PBEsol on r2SCAN+rVV10 geometries run on slab model of the cubic ZrO2 (111) surface (Fm-3m, free-standing, 5 cation layers), 2 O per face in a 45 Å² surface unit cell, each replaced with 2 F (remark: not checked against measurements; the film left that phase as it relaxed, and what it became depends on the search) finished: area-normalized excess energy ΔE/2A (average of both faces, relative to the crystal and free HF and H2O at 0 K) = -0.510 J m⁻², E_form referenced to monoclinic P21/c bulk and free molecular HF and H2O at 0 K = 0.9 meV per cation, absolute vacuum-level difference between the two surfaces = 0.00 eV
LDA on r2SCAN+rVV10 geometries run on slab model of the cubic HfO2 (111) surface (Fm-3m, free-standing, 5 cation layers), 2 O per face in a 44 Å² surface unit cell, each replaced with 2 F (remark: not checked against measurements; the film left that phase as it relaxed, and what it became depends on the search) finished: area-normalized excess energy ΔE/2A (average of both faces, relative to the crystal and free HF and H2O at 0 K) = -0.361 J m⁻², E_form referenced to monoclinic P21/c bulk and free molecular HF and H2O at 0 K = 66.7 meV per cation, absolute vacuum-level difference between the two surfaces = 0.00 eV